PET-OMat-S+D3(BJ) (machine-learned potential) gives CuPt-ordered AlInP2 (space group R3m) (-3% (0001) biaxial strain) a lowest optical phonon at the zone centre (negative if imaginary) of 62.29 cm⁻¹, a mean lattice thermal conductivity at 300 K of 31.21 W/(m K), a lattice thermal conductivity across the c axis at 300 K of 33.27 W/(m K), a lattice thermal conductivity along the c axis at 300 K of 27.09 W/(m K) and a mean lattice thermal conductivity at 300 K with a single isotope of each element of 31.30 W/(m K). PBEsol predicts that Y4RuNi (space group I422) has a density of states within about 0.4 eV of the Fermi level of 1.118 states/eV per atom and a highest zone-centre vibration of the computed cell of 182.9 cm⁻¹.